DFT results

## ordered Ti2Sn0.5Si0.5N [P-6m2], neutral antisite Sn on the Ti sublattice (Sn_Ti) (site 2 of 2), 32-atom host supercell, chemical potentials taken from the elemental phases
r²SCAN results
formation enthalpy: 5.69 eV

## Ge7Si4C3 [R3m], neutral Ge monovacancy (V_Ge) (site 2 of 7), 42-atom host supercell, chemical potentials taken from the elemental phases
BEEF-vdW results
remark: doubtful: it includes the strain energy of another functional's geometry
formation enthalpy: 0.77 eV

## Ca2Pd3Ag [P63/mmc], neutral Ag monovacancy (V_Ag), 36-atom host supercell, chemical potentials taken from the elemental phases
TPSS results
remark: doubtful: it includes the strain energy of another functional's geometry
formation enthalpy: 1.13 eV

## Zn4P6N12Se [I-43m], neutral N monovacancy (V_N), 46-atom host supercell, chemical potentials taken from the elemental phases
r²SCAN+D3(BJ)-ATM results
formation enthalpy: 4.13 eV

## BaMoO3 [R-3m], neutral Mo monovacancy (V_Mo) (site 1 of 2), 30-atom host supercell, chemical potentials taken from the elemental phases
GGA-PBEsol results
formation enthalpy: -0.11 eV

## Nb5Mo7Pt2Al2 [Pm], neutral antisite Mo on the Al sublattice (Mo_Al) (next to 7 Mo and 5 Nb), 32-atom host supercell, chemical potentials taken from the elemental phases
PET-OMAD-S (machine-learned potential) results
formation enthalpy: 1.09 eV

## Mn4RhCo3 [I4/mmm], neutral antisite Co on the Rh sublattice (Co_Rh), 32-atom host supercell, chemical potentials taken from the elemental phases
GGA-PBEsol results
formation enthalpy: 0.17 eV

## Zr8Ga4CN3 [P-3m1], neutral N vacancy (site 1 of 2), 48-atom cell, from the pure elements
r²SCAN+rVV10 results
formation enthalpy: 4.89 eV

## Ti3Al [I4/mmm], neutral B interstitial, 36-atom cell, Ti-rich
OFR2 results
remark: doubtful: it includes the strain energy of another functional's geometry
formation enthalpy: -0.18 eV

## TaW2Mo3C3 [Cm], neutral Mo monovacancy (V_Mo) (site 2 of 3), 27-atom host supercell, chemical potentials taken from the elemental phases
PET-OMat-S (machine-learned potential) results
formation enthalpy: 2.66 eV

## ordered Ni2Ge0.5Si0.5 [P4mm], neutral Ni monovacancy (V_Ni) (5-fold site), 24-atom host supercell, chemical potentials taken from the elemental phases
GGA-PBEsol results
formation enthalpy: 1.02 eV

## VW [Pm-3m], neutral W monovacancy (v_W), W-rich environment, 32 atoms per supercell
r²SCAN results
formation enthalpy: 3.82 eV